Computed values

Q: What does r2SCAN give for an In atom (bonded to 4 O; 3.72 Å from the defect) at an O vacancy holding one H (charge +1; as H on metal; the missing O was bonded to 2 In, 1 Ga and 1 Zn; nearest metals Ga at 1.8 Å, Zn at 2.0 Å, In at 2.5 Å, In at 3.1 Å and In at 3.7 Å) in a-InGaZnO4 (low density, 5.24 g/cc) (remark: not checked against measurements; a learned potential made the glass; without the cell's charged background, about 0.2 eV higher per unit of positive charge; with the core hole its sign may differ)?
A: The initial-state indium 1s core-electron binding energy minus its mean value in the film without defects is -0.14 eV and the In 1s binding energy shift without final-state effects, relative to the same atom in the absence of the defect is -0.16 eV.